| compound | case | method | remark | transition level above valence band of 4H-SiC (+2/0) [eV] |
|---|---|---|---|---|
| O vacancy near the (11-20)-oriented 4H-SiC/SiO$_{2}$ interface | 4.0 Å into the amorphous SiO2 from interface 2, at a site bonded to 2 Si | TASK | one site in one model; not converged with the cell's size; the same calculation in HSE06 missed its lab check | 0.35 |